| crystal | case | method | remark | ΔE for filling V_O with ½F2 (q = 0 → +1, E_F = E_CBM, negative if favorable) [eV] | ΔE for filling V_O with ½F2 (q = +2 → +1, E_F = E_CBM, negative if favorable) [eV] |
|---|---|---|---|---|---|
| F on O's site in amorphous InGaZnO4 (cooled at 270 K/ps) | at an O site originally bonded to Ga at 1.83 Å, Zn at 2.02 Å, In at 2.14 Å, In at 2.21 Å | HSE06 hybrid DFT | a learned potential made the glass; not checked against measurements; one site in one model | -4.11 | -4.50 |